DFT results

cubic strontium oxide(110) slab in No. 225, 16.4 Å thick slab, relaxed (1×1) surface cell, cleaved between planes 1.82 Å apart, both surfaces terminated by Sr and O; r2SCAN (remark: may be a surface state); binding energy of the highest occupied state relative to the vacuum level 3.28 eV